Simulation summary

Crystal	Space group	Case	Functional	Remark	Result
Sr2TbAlSe5	Cmc21	Zr on Tb's site	r2SCAN+rVV10 with HSE06 band edges	further charges may be stable; 4f levels left out	(+/0) CTL above the VBM 1.76 eV; (+/0) CTL below the CBM 0.70 eV
O4SeTe	Cc	vacant oxygen site, site 4a at 0.5 0.25 0.82	DD-RSH-CAM	-	(2+/+) CTL above the VBM 2.31 eV; (2+/+) CTL below the CBM 2.94 eV; (+/0) CTL above the VBM 2.47 eV; (+/0) CTL below the CBM 2.77 eV; (0/−) CTL above the VBM 3.75 eV; (0/−) CTL below the CBM 1.50 eV
cubic Sc2O3	Ia-3	Zr on Sc's site next to a vacancy of Sc	PBE0	the host may rearrange around Zr_Sc–v_Sc(+1)	(+/2−) CTL above the VBM 1.95 eV
GeSi3O8	P3221	O vacancy, site 6c at 0.21 0.64 0.8	DFT-HSE06	further charges may be stable	(2+/0) CTL above the VBM 2.87 eV; (2+/0) CTL below the CBM 4.10 eV
CuSi2P3	Cc	Cu on Si's site, site 4a at 0.01 0.25 0.5	r2SCAN with HSE06 band edges	further charges may be stable	(0/−) CTL above the VBM 0.05 eV; (0/−) CTL below the CBM 0.93 eV; (−/2−) CTL above the VBM 0.51 eV; (−/2−) CTL below the CBM 0.47 eV; (2−/3−) CTL above the VBM 0.88 eV; (2−/3−) CTL below the CBM 0.10 eV
rutile O2Sn	P4_2/mnm	gallium incorporated on the tin sublattice paired with niobium incorporated on the tin sublattice	DFT-HSE06	-	(+/0) CTL above the VBM 0.34 eV; (+/0) CTL below the CBM 2.50 eV
W2MoSe6	P-6m2	Mo vacancy	r2SCAN+rVV10 with HSE06 band edges	-	(2−/3−) CTL above the VBM 1.01 eV; (2−/3−) CTL below the CBM 0.52 eV; (3−/4−) CTL above the VBM 1.38 eV; (3−/4−) CTL below the CBM 0.16 eV
BeGe2N4Zn	I-4	vacant germanium site, site 2d at 0 0.5 0.75	r2SCAN with HSE06 band edges	further charges may be stable	(3−/4−) CTL above the VBM 3.32 eV; (3−/4−) CTL below the CBM 0.50 eV
monoclinic HfO2	P21/c	S on O's site next to Sr on Hf's site	DFT-HSE06	S_O–Sr_Hf(+4) may not be converged	(4+/2+) CTL above the VBM 1.60 eV; (4+/2+) CTL below the CBM 4.09 eV
fluorite CaF2	-	calcium divacancy	PBE0	the host may rearrange around v_Ca–v_Ca(0); the host may rearrange around v_Ca–v_Ca(-1)	(0/−) CTL above the VBM 1.94 eV
zinc-blende SZn	-	vacant sulfur site	DFT-HSE06	-	(2+/0) CTL above the VBM 1.62 eV; (2+/0) CTL below the CBM 1.75 eV; (0/−) CTL above the VBM 3.10 eV; (0/−) CTL below the CBM 0.27 eV; (−/2−) CTL above the VBM 3.14 eV; (−/2−) CTL below the CBM 0.24 eV
Ag2S2SnTe	Imm2	fluorine incorporated on the sulfur sublattice	r2SCAN+rVV10 with HSE06 band edges	further charges may be stable	(+/−) CTL above the VBM 0.62 eV; (+/−) CTL below the CBM 0.32 eV
monazite-type BiO4P	-	nitrogen incorporated on the oxygen sublattice, site 4e at 0.35 0.6 0.04	r2SCAN with HSE06 band edges	-	(0/−) CTL above the VBM 1.72 eV; (0/−) CTL below the CBM 3.61 eV
AsGa	-	indium incorporated on the gallium sublattice paired with a vacant gallium site	DFT-HSE06	In_Ga–v_Ga can rearrange into a lower defect	(0/−) CTL above the VBM 0.23 eV; (0/−) CTL below the CBM 1.12 eV; (−/2−) CTL above the VBM 0.44 eV; (−/2−) CTL below the CBM 0.90 eV; (2−/3−) CTL above the VBM 0.75 eV; (2−/3−) CTL below the CBM 0.60 eV
NaSe2Sm	R-3m	interstitial hydrogen atom	DFT-HSE06	4f levels left out	(+/−) CTL above the VBM 1.51 eV; (+/−) CTL below the CBM 1.03 eV
BrO4Y3	Cmcm	bromine antisite on the oxygen site, site 4c at 0 0.57 0.25	DD-RSH-CAM	further charges may be stable	(+/0) CTL above the VBM 6.10 eV; (+/0) CTL below the CBM 1.09 eV; (0/−) CTL above the VBM 6.38 eV; (0/−) CTL below the CBM 0.81 eV
ordered Ca3SbAs0.5P0.5	P2_1/c	interstitial hydrogen atom	DFT-HSE06	-	(+/−) CTL above the VBM 0.64 eV; (+/−) CTL below the CBM 1.05 eV
4H-CSi	-	magnesium incorporated on the silicon sublattice paired with vanadium incorporated on the silicon sublattice	DFT-HSE06	at or just beyond a band edge in HSE06	(2−/3−) CTL above the VBM 3.22 eV; (2−/3−) CTL below the CBM -0.08 eV
Cs2Ac2ZrSe6	C2/m	Cr on Zr's site	DD-RSH-CAM	-	(+/−) CTL above the VBM 1.14 eV; (+/−) CTL below the CBM 2.23 eV; (−/2−) CTL above the VBM 2.19 eV; (−/2−) CTL below the CBM 1.18 eV
CaGeO5Zr	P-1	vacant oxygen site, site 2i at 0.07 0.66 0.87	r2SCAN with HSE06 band edges	further charges may be stable	(2+/0) CTL above the VBM 2.71 eV; (2+/0) CTL below the CBM 2.95 eV
CuGa2AsSe2	I-4m2	Ga on Cu's site	r2SCAN with HSE06 band edges	-	(2+/+) CTL above the VBM 0.85 eV; (2+/+) CTL below the CBM 0.03 eV; (+/0) CTL above the VBM 0.88 eV; (+/0) CTL below the CBM 0.01 eV
HfS3	P21/m	As on S's site, site 2e at 0.03 0.25 0.83	DFT-HSE06	-	(0/−) CTL above the VBM 1.31 eV; (0/−) CTL below the CBM 0.66 eV
monoclinic Ga2O3	-	aluminum incorporated on the gallium sublattice paired with a vacant gallium site	DFT-r2SCAN	the host may rearrange around Al_Ga–v_Ga(-2); Al_Ga–v_Ga can rearrange into a lower defect	(−/2−) CTL above the VBM 1.29 eV; (2−/3−) CTL above the VBM 1.25 eV
CaIn2P2	P6_3/mmc	carbon incorporated on the phosphorus sublattice	r2SCAN with HSE06 band edges	-	(0/−) CTL above the VBM 0.01 eV; (0/−) CTL below the CBM 1.11 eV
monoclinic O2Zr	P2_1/c	germanium incorporated on the zirconium sublattice paired with strontium incorporated on the zirconium sublattice	PBE0	the host may rearrange around Ge_Zr–Sr_Zr(0)	(0/2−) CTL above the VBM 1.96 eV
Bi2Te3	C2/m	tin incorporated on the bismuth sublattice, site 4i at 0.23 0 0.69	r2SCAN+rVV10 with HSE06 band edges	-	(+/−) CTL above the VBM 0.30 eV; (+/−) CTL below the CBM 0.24 eV
spinel N4Sn3	Fd-3m	tin interstitial	DFT-HSE06	further charges may be stable	(+/0) CTL above the VBM 1.64 eV; (+/0) CTL below the CBM 0.00 eV
Ba2SrWO6	C2/m	F on O's site, site 4i at 0.28 0 0.21	r2SCAN with HSE06 band edges	further charges may be stable	(+/0) CTL above the VBM 3.75 eV; (+/0) CTL below the CBM 0.55 eV
beta-Al2Ca3N4	-	manganese incorporated on the aluminum sublattice	r2SCAN with HSE06 band edges	-	(3+/2+) CTL above the VBM 0.08 eV; (3+/2+) CTL below the CBM 3.67 eV; (2+/+) CTL above the VBM 1.25 eV; (2+/+) CTL below the CBM 2.50 eV; (+/0) CTL above the VBM 1.68 eV; (+/0) CTL below the CBM 2.06 eV
GaInO4Zn	P2/m	hafnium incorporated on the indium sublattice paired with a vacant oxygen site, an ordered alloy	DFT-HSE06	-	(3+/+) CTL above the VBM 2.47 eV; (3+/+) CTL below the CBM 0.51 eV
BaSe3	P-421m	I on Se's site, site 4e at 0.19 0.69 0.48	r2SCAN+rVV10 with HSE06 band edges	-	(+/0) CTL above the VBM 0.97 eV; (+/0) CTL below the CBM 0.94 eV; (0/−) CTL above the VBM 1.42 eV; (0/−) CTL below the CBM 0.50 eV
BaGa4O7	Pmn2_1	oxygen interstitial	DD-RSH-CAM	-	(+/0) CTL above the VBM 3.41 eV; (+/0) CTL below the CBM 3.08 eV; (0/2−) CTL above the VBM 3.92 eV; (0/2−) CTL below the CBM 2.57 eV